LDA run on Na4Br3Cl (Pm-3m) finished: me* = 0.32 m₀
MS2 run on SnWO5 (Cc), at 6 GPa finished: me* = 1.31 m₀
r2SCAN+D3(BJ) run on In3Ga2AlN6 (Cm, No. 8) finished: me* = 0.13 m₀
r2SCAN run on AgAuRe2O8 (I-4, No. 82) finished: me* = 0.90 m₀
PBEsol run on cubic perovskite lead metastannate finished: me* = 0.24 m₀
PBEsol run on Y5InN6 (P2/m, No. 10) finished: me* = 0.23 m₀
PBEsol run on Sn3GeSi2N8 (Pm), +1% biaxial strain in the (001) plane finished: me* = 0.24 m₀
r2SCAN run on orthorhombic perovskite cadmium metastannate finished: me* = 0.19 m₀